Crystal; Case; Method; Remark; Gain of s electrons in the atom's sphere (relative to the same atom without the defect)
amorphous oxide with a metal composition of In:Ga:Zn = 1:3:2; "Ga atom (with a share of the trapped electrons; neighbours O at 1.84, 1.89 and 1.90 Å; nearest metal Ga at 2.50 Å; 1.58 Å from the defect) at an O vacancy with one H 2.2 Å away (charge -1; as H on metal; the missing O was bonded to 3 Ga; the metals nearest to the vacant site are Ga at 1.6 Å, Ga at 1.6 Å, Ga at 2.5 Å, Ga at 3.2 Å and Ga at 3.3 Å)"; DFT-r2SCAN; "a learned potential made the glass; metals trap two of the electrons, and in HSE06 such forms are almost never as stable as charge +1"; 0.06
amorphous indium zinc oxide with an atomic In:Zn ratio of 2:1; "In atom (with a share of the trapped electrons; neighbours O at 2.14, 2.23 and 2.45 Å; H at 1.97 Å; nearest metal In at 3.24 Å; 1.52 Å from the defect) at an O vacancy with one H 3.1 Å away (charge -1; as H on metal; the missing O was bonded to 3 In; the metals nearest to the vacant site are In at 1.5 Å, In at 2.1 Å, In at 2.4 Å, Zn at 2.4 Å and In at 3.6 Å)"; DFT-r2SCAN; "a learned potential made the glass; it may ionize in a larger cell; metals trap two of the electrons, and in HSE06 such forms are almost never as stable as charge +1; includes a lasting rearrangement of the glass"; 0.14